Simulation summary

Crystal & Case & Method & Remark & Filled Kohn-Sham level of H relative to the conduction band minimum (charge -1) [eV] \\
\hline
interstitial H in amorphous In-Sn oxide (In:Sn = 9:1) & mean over sites & HSE06 (relaxed in HSE06) & a learned potential made the glass; probably too shallow; leaves out levels buried in the valence band, so may be too shallow & -1.50 \\
interstitial H in amorphous In-Ta-O with an In/Ta atomic ratio of 5/1 & averaged over sites & HSE06 (relaxed in HSE06) & a learned potential made the glass; probably too shallow; leaves out levels buried in the valence band, so may be too shallow & -2.33 \\
H interstitial in amorphous In-Sn-Zn-O (In:Sn:Zn = 3:1:2) & averaged over 4 sites with In1Zn1 surroundings & HSE & a learned potential made the glass; probably too shallow; leaves out levels buried in the valence band & -1.55 \\
interstitial H in amorphous In-Mg-O with an In/Mg atomic ratio of 5/1 & averaged over sites & DD-PBE0 & a learned potential made the glass; leaves out levels buried in the valence band, so may be too shallow & -2.34 \\